DFT results

r²SCAN+rVV10 run on 1T-tantalum diselenide(0001) surface (space group P-3m1), Se termination above Ta finished: outer atoms move out from slab middle (Se) = 0.01 Å
DFT-r2SCAN run on YIrGe2(103) surface (space group Immm), YGe2 termination above 2 Ge finished: outer atoms move out from slab middle (Y) = -0.17 Å, outer atoms move out from slab middle (Ge) = -0.07 Å
DFT-r2SCAN run on La5Ir4Sn10(100) surface (space group P4/mbm), a half-occupied layer of LaSn2 termination above Ir, Sn, La, Sn, Sn, La, Sn, Ir, Ir, Sn, La, Sn, Sn, La, Sn, Ir, LaSn2 and Ir finished: outer atoms move out from slab middle (Sn) = 0.06 Å, outer atoms move out from slab middle (La) = -0.26 Å
DFT-r2SCAN run on GdOF (space group R-3m), (10-11) surface, ending in F over Gd finished: outer atoms move out from slab middle (F) = 0.02 Å
r²SCAN+rVV10 run on Ge3As2Se6(0001) surface (space group R-3m), Se termination above As finished: outer atoms move out from slab middle (Se) = -0.01 Å
DFT-r2SCAN run on Ba2Cu2CoO2S2(001) surface (space group I4/mmm), a half-occupied layer of Cu termination above S finished: outer atoms move out from slab middle (Cu) = -0.53 Å
DFT-r2SCAN run on LiIrSn4 (space group I4/mcm), (101) surface, ending in half a plane of Li over Sn finished: outer atoms move out from slab middle (Li) = 0.08 Å
DFT-r2SCAN run on Sr2Pt(OH)8(010) surface (space group P2_1/c), H termination above O finished: outer atoms move out from slab middle (H) = 0.43 Å
DFT-r2SCAN run on LaAgZnAs2 (space group P3m1), (11-20) surface, ending in LaAgZnAs2 over LaAgZnAs2 finished: outer atoms move out from slab middle (Zn) = -0.58 Å, outer atoms move out from slab middle (Ag) = -0.09 Å, outer atoms move out from slab middle (La) = -0.13 Å
r²SCAN+rVV10 run on Cs2Ge2Se5(100) surface (space group C2/c), Se termination above Se and Cs finished: outer atoms move out from slab middle (Se) = 0.01 Å
r²SCAN+rVV10 run on La4B4Br5(10-1) surface (space group C2/m), Br termination above LaBr2 finished: outer atoms move out from slab middle (Br) = -0.22 Å
DFT-r2SCAN run on Co2HfGa (space group Fm-3m), (111) surface, ending in half a plane of Hf over Co finished: outer atoms move out from slab middle (Hf) = -0.10 Å
DFT-r2SCAN run on molybdenum mononitride (MoN) (space group Pnma), (101) surface plane, N termination above 2 Mo finished: outer atoms move out from slab middle (N) = 0.05 Å
DFT-r2SCAN run on Li2O2 (space group C2/m), (110) surface, ending in Li over O finished: outer atoms move out from slab middle (Li) = -0.09 Å
DFT-r2SCAN run on Ca2IrO4 (space group Cmmm), (110) surface, ending in half a plane of Ca over O finished: outer atoms move out from slab middle (Ca) = -0.33 Å
DFT-r2SCAN run on palladium (Pd), (110) surface plane, a half-occupied layer of Pd termination above Pd finished: outer atoms move out from slab middle (Pd) = -0.16 Å